{"compound": "I atom transfer from adsorbed SiIOH to the Si-terminated Mo5Si3(110) surface, leaving SiOH*", "method": "RPBE//rev-vdW-DF2", "remark": "not checked against measurements", "energy of reaction with all species adsorbed separately [eV]": -0.52}